LAK + Landauer transport predicts that substitutional Al on Sc sites at the Σ5 (310)[001] STGB in L1₂ Al3Sc (segregant areal density 0.95 nm^-2) (remark: the same calculation in r2SCAN missed its lab check on pure metals' clean boundaries; may not be converged) has a ΔγGB (specific resistance change from the clean GB) of -0.080 fΩ m², a RA of 1.73 fΩ m², a mean electron reflection probability of 50.0 % and a conductance per area from the Landauer formula of 0.2887 ×10¹⁵ S/m².

r2SCAN-D4//ωB97X-D3(BJ) predicts that the gas-phase dissociative ionization e⁻ + TiCp(OH)2 → TiCp(OH)⁺ + OH + 2 e⁻ (remark: not checked against measurements) has a thermodynamic energy threshold E_thr at 0 K of 11.00 eV.

CCSD(T)//ωB97X-D3(BJ) gives the vapor-phase oxidative addition (OA) step Mo(CO)5 + CH4 → MoH(CH3)(CO)5 (remark: the same calculation in ωB97M-V missed its lab check on transition metals' reaction enthalpies) a reaction enthalpy ΔHr (298 K) of 72.2 kJ/mol.

ωB97M-V//ωB97X-D3(BJ) gives the gas-phase reaction AlH2I⁻ → AlH2⁻ + I (remark: not checked against measurements) a 0 K dissociation energy of 3.28 eV.

harmonic transition-state theory on rev-vdW-DF2 gives Ta(cyclo[CCHCHCHCH])* → Ta* + cyclo[CCHCHCHCH]* on Si-terminated TaSi2(10-12) (remark: this method missed its lab check on barriers) a log10 kf(200 °C) in s⁻¹ of -18.9, a log10 kf(300 °C) in s⁻¹ of -13.2, a log10 kf(400 °C) in s⁻¹ of -9.2 and a log10(k_rev/s⁻¹) at 300 °C, per site at unit coverages of 4.0.

r2SCAN+rVV10 predicts that P21/c Hf0.5Zr0.5O2 with 3.12% of the cations replaced by Mg, charge-balanced by O vacancies at 1.56% site concentration (epitaxial constraint: polar phase (111), biaxial strain -2%, orientation of lowest energy for this phase, 1 SQS, Zr16Hf15MgO63) (remark: the monoclinic phase is strongly distorted) has an effective coordination number of magnesium of 5.4, a mean interatomic distance from Mg to its bonded neighbors of 2.092 Å, an effective coordination number of hafnium of 6.4, a mean interatomic distance from Hf to its bonded neighbors of 2.110 Å, an effective coordination number of zirconium of 6.3 and a mean interatomic distance from Zr to its bonded neighbors of 2.125 Å.

DFT (r2SCAN) predicts that the 70°-misoriented asymmetric (1 -1 0)/(5 -1 -12) grain boundary in C11b-phase MoSi2 has a circumradius of the largest empty Delaunay sphere through the nuclei of 2.05 Å.

optB88-vdW//r2SCAN+rVV10 predicts that the reaction [C5H7O2]* + WCl5 → Cl* + [C5H7O2]WCl4 at a full inhibitor layer of acetylacetone (enol) (bound by Hacac + NH2* → C5H7O2* + NH3; 3.4 per nm²) on amorphous Si3N4 with 4.3 NH2 and 4.3 NH per nm² (1.16 nm² cell) (remark: not checked against measurements; its edge-sharing tetrahedra may be unusually reactive; one patch of a glass that a learned potential made; the slab has a lower form) has a ΔEr for forming the adsorbed products from the non-interacting reactants of -0.03 eV and a reaction energy from the separated reactants to the separated products of -0.81 eV.

CCSD(T)//ωB97X-D3(BJ) predicts that e + GaCl(PH3) → Cl + Ga(PH3)+ + 2e (dissociative ionization, gas phase) (remark: not checked against measurements) has a thermodynamic energy threshold E_thr at 0 K of 10.01 eV.

r2SCAN+rVV10 gives Zn-Ti co-doped wurtzite Al0.67Sc0.33N with 8.33% Zn and 8.33% Ti on the cation sites (fully relaxed, single Al24Sc16Ti4Zn4N48 SQS) (remark: this method missed its lab check) an optical dielectric constant normal to the c-axis of 5.49 and an electronic dielectric constant along [0001] of 5.88.

r2SCAN+rVV10 gives the reaction Hacac → acac* + H* (by O-H scission; Hacac = acetylacetone (enol)) on a-Ta2O5 (4.7 OH/nm²) (A = 1.27 nm² per cell) (remark: one patch of a glass that a learned potential made; the slab has a lower form) a qB(reacting Ta, TS) from Bader charge analysis of 3.06 e and a qB(reacting H, TS) from Bader charge analysis of 0.66 e.

hybrid DFT (HSE06) predicts that Si-site Al in α-quartz SiO2 (charge +1, spin 1, about C2 symmetry, nucleus: O with 1 Si at 1.69 Å and 1 Al at 1.80 Å, with the most spin, mean of 2 alike) (remark: HSE06, which gave the structure, may spread the hole too far) has a ¹⁷O principal hyperfine coupling constant (smallest in magnitude) of 34.1 MHz, an oxygen-17 hyperfine interaction tensor eigenvalue with the middle absolute value of 34.6 MHz, a largest-magnitude principal value of the ¹⁷O hyperfine tensor of -135 MHz and a core correction A1c to the ¹⁷O Fermi-contact hyperfine coupling of 47.3 MHz.

RPBE on rescaled PBEsol geometries predicts that an isolated 0.73 nm thick (111) slab of CoAl (Pm-3m) (thickness 9 atomic layers, two Al-terminated surfaces, T = 300 K, I ∥ [1-21]) (remark: not checked against measurements) has a width-normalized ballistic conductance of 6.20 G₀/nm, a ballistic conductance normalised to cross-sectional area of 0.644 ×10¹⁵ S/m², a ballistic conductance per unit area normalised by its bulk value of 1.50 and a σ/σ_bulk (same constant τ) of 1.31.

harmonic transition-state theory on RPBE//rev-vdW-DF2 gives cleavage of hydrogen from surface-bound SiH2Br2, with SiHBr2 and H both staying adsorbed, on NbSi2(10-12) terminated by silicon (remark: it probably has a faster way to split) a log10(k_rev/s⁻¹) at 300 °C, per site at unit coverages of 9.5 and a log10 of the reactive sticking coefficient at 300 °C of -3.3.

DFT (r2SCAN) gives the 24 Zn atoms in InGaZnO4 (amorphous) (quenched, defect-free, sample ID 5) (remark: such values missed their lab check; a learned potential made the glass) a mean absolute C_Q(⁶⁷Zn) (all sites) of 19.5 MHz, a ⟨abs(C_Q)⟩ of ⁶⁷Zn over the 13 sites with 4 Zn–O bonds each of 21.2 MHz and a ⟨abs(C_Q)⟩ of ⁶⁷Zn over the 10 sites with 5 Zn–O bonds each of 17.6 MHz.

LAK gives YPdIn (P-62m) (after r2SCAN structural relaxation) a ballistic conductance per unit area across the (0001) plane of 0.585 ×10¹⁵ S/m², a ballistic conductance per unit area across the (10-10) plane of 0.308 ×10¹⁵ S/m², a ballistic conductance per unit area across the (11-20) plane of 0.313 ×10¹⁵ S/m² and a ballistic conductance per unit area across the (10-11) plane of 0.565 ×10¹⁵ S/m².

PBEsol + defect scattering theory predicts that a Ru-on-Si antisite defect in Ru2Si (Pnma) (remark: not checked against measurements) has an orientationally averaged specific residual resistivity (dilute limit) of 42.2 μΩ cm per at.%.

optB88-vdW//rev-vdW-DF2 predicts that SiI3CH2CHCH2 adsorbed on Ni/Si-terminated NiSi(111) (remark: the same calculation in rev-vdW-DF2 missed its lab check on binding energies) has a free energy of adsorption with harmonic vibrational contributions at 200 °C and 10 Pa of -0.39 eV, a free energy of adsorption with harmonic vibrational contributions at 300 °C and 10 Pa of -0.06 eV and a free energy of adsorption with harmonic vibrational contributions at 400 °C and 10 Pa of 0.27 eV.

DLPNO-CCSD(T)/CBS//B3LYP-D4 plus ωB97M-V/SMD solvation gives the aqueous cleavage of the Si-H bond of Si(SiH3)(CH3)(OH)-H (a cluster model of silicon with carbon) by water (+3 explicit H2O, pure H2O, associative) (remark: this method missed its lab check; in ωB97M-V/SMD it lies below a neighboring minimum, so is no barrier from that side) a Gibbs free energy of the first transition state (Si-O bond formation and H transfer) relative to the separated reactants at 25 °C of 116.4 kJ/mol.

r2SCAN+rVV10 predicts that a wurtzite Al0.67Sc0.33N(0001) capacitor with short-circuited Al(111) electrodes (8 cation planes thick, ordered alloy with zigzag chains of the rarer cation, fcc Al strained to fit the film, abrupt single-domain model, with 1 N removed and 1 O added for each outermost cation at its top interface, polarized away from the top interface, planes counted from the interface that the polarization points away from) (remark: not checked against measurements) has a mean net Bader charge on the cations of cation layer 1 of 2.25 e, a mean net Bader charge on the cations of cation layer 2 of 2.23 e, a mean net Bader charge on the cations of cation layer 3 of 2.22 e, a mean net Bader charge on the cations of cation layer 4 of 2.23 e, a mean net Bader charge on the cations of cation layer 5 of 2.23 e and a mean net Bader charge on the cations of cation layer 6 of 2.23 e.

r2SCAN+rVV10 predicts that the reaction H* + H* → H2(g) (recombinative desorption) at neighbouring atoms of two dimers in one row (Ge-H and Ge-H) on otherwise bare Ge(001)-(2×1) strained +1.5% in plane (A = 2.64 nm² per surface cell) (remark: not checked against measurements) has an energy of reaction to the separated products of 1.04 eV, a ΔEr to the adsorbed product state, prior to desorption of 0.98 eV and a desorption energy of the volatile product of 0.06 eV.

rev-vdW-DF2 predicts that scission of surface-bound B2 to 2 surface-bound B atoms on the Al/Rh termination of RhAl(110) (remark: this method missed its lab check; the barrier may be too low, as DFT didn't follow the whole path) has an activation energy (Ea) relative to the adsorbed reactant state of 0.79 eV.

transition-state theory on r2SCAN+rVV10 gives the reaction SiHCl3(g) → SiHCl2* + Cl* (dissociative adsorption) at two top atoms that surface each other across a trough (bare Si and bare Si) on H-terminated Si(110) except at the reaction site (A = 1.25 nm² per surface cell) (remark: this method missed its lab check on barriers) a lg(r/s⁻¹) per free surface site, gas → TS, 1 Torr, 400 °C of 0.2, a lg(r/s⁻¹) per free surface site, gas → TS, 1 Torr, 600 °C of 0.6, a lg(r/s⁻¹) per free surface site, gas → TS, 1 Torr, 800 °C of 0.8, a lg(r/s⁻¹) per free surface site, gas → TS, 1 Torr, 1000 °C of 1.0, a common logarithm of the rate constant in s⁻¹ for the adsorbed reactant to cross the barrier at 400 °C of 9.2 and a common logarithm of the rate constant in s⁻¹ for the adsorbed reactant to cross the barrier at 600 °C of 9.9.

DFT (r2SCAN) predicts that the Hf vacancy on Si-terminated C49 HfSi2(021) (bulk-truncated surface) (remark: not checked against measurements; its lowest form is Si vacancy plus Hf vacancy plus Si adatom; a lower path may exist; a lower form of the defect may exist; another, rearranged cut of this plane is lower; this ideal face wouldn't be stable in equilibrium) has a Vineyard pre-exponential factor of the jump rate across [100] of 300 THz and an abs(ν‡), imaginary mode at the transition state, across [100] of 0.6 THz.

r2SCAN ΔSCF on r2SCAN+rVV10 geometries predicts that a C atom (bonded to 2 H and 2 C; one of 2 alike) of intact adsorbed BuOH on Mo(110) slab with a p(2×1) array of O adatoms in threefold-coordinated hollows (½ monolayer) (adsorbed at an areal density of 0.89/nm²) (remark: not checked against measurements) has an initial-state part of the C 1s shift (relative to C bonded to 2 H and 2 C in gaseous BuOH, 1.52 and 1.52 Å from its heavy neighbours, after adding the adsorbate-free surface's work function) of 1.26 eV.

optB88-vdW//rev-vdW-DF2 predicts that the reaction Ru(tmm)(CO)3(g) + 11/3 O3(g) → Ru(s) + 4 CO2(g) + 3 CO(g) + 3 H2O(g) (tmm: trimethylenemethane) (remark: this method missed its lab check, putting depositions too far uphill) has a ΔE_elec of reaction of -25.79 eV, a reaction Gibbs energy at 200 °C with all gaseous species at partial pressures of 1 bar of -29.37 eV, a reaction Gibbs energy at 300 °C with all gaseous species at partial pressures of 1 bar of -30.12 eV and a reaction Gibbs energy at 400 °C with all gaseous species at partial pressures of 1 bar of -30.86 eV.

B2GP-PLYP-D3(BJ)//ωB97X-D3(BJ) predicts that the gas-phase ion-pair formation e⁻ + W(OMe)4 → W(OMe)3⁺ + OCH3⁻ + e⁻ (remark: not checked against measurements) has a thermodynamic energy threshold E_thr at 0 K of 7.99 eV.

ωB97M(2)//PBE0-D3(BJ) gives the gas-phase reaction TeCl2 + H2O → TeCl(OH) + HCl (remark: not checked against measurements; the barrier from the reactants' complex may be much higher) a ΔH‡ (298 K), one step, relative to separated reactants of 53.1 kJ/mol.

RPBE gives interstitial B at the Σ3 (112)[1-10] symmetric tilt grain boundary in fluorite CoSi2 (segregant areal density 0.96 nm^-2) (remark: not checked against measurements) a most-stable-site segregation energy, bulk CoSi2 same-site reference, negative when bound of -1.41 eV.

PBEsol ΔSCF on r2SCAN+rVV10 geometries gives a C atom (bonded to H and 2 C; one of 3 alike) of intact adsorbed pyridine on GaAs(110) (clean surface) (adsorbed at an areal density of 0.74/nm²) (remark: its lab check passed, but had no case like this; less sure, as electrons probably drifted into a level that the hole pulls down) a BE(C 1s) relative to E_vac of the surface prior to adsorption (single-line experimental calibration) of 290.36 eV.

DFT-PBEsol predicts that the Cd solute atom at the (111) surface of Pd (Fm-3m) (Cd dopant occupying a surface Pd lattice site in the middle of the terrace, one dopant per 8.2 Å step length, non-reconstructed (332) vicinal slab, 12.7 Å terraces, close-packed B-step with a triangular microfacet) (remark: converged only to about 0.04 eV) has a work function change relative to the clean surface of -0.04 eV.

r2SCAN+rVV10 predicts that one Pt atom on a free-standing trigonal-prismatic (1H) MoS2 monolayer with two adjacent S top-bottom pairs missing (remark: this method missed its lab check) has a binding energy at the global-minimum site with respect to the free atom, positive if bound of 5.64 eV, a ΔETS for atom permeation, referenced to the gas-phase atom of -4.19 eV, a relative energy of the deepest site (zero: Pt atom in its bulk) of 0.47 eV, an ETS for penetration vs. bulk Pt of 1.92 eV, an energy of the lowest-energy site referenced to the adatom on the pristine sheet of -2.52 eV and an energy difference between the penetration transition state and an adatom on the pristine sheet, positive if the transition state is higher of -1.07 eV.